Simulation summary

Ag2ZnIn2S5 in Cm, (010) surface, ending in Ag2ZnIn2S5 over Ag2ZnIn2S5, from the bulk band edges by DFT-r2SCAN -> electron affinity 4.94 eV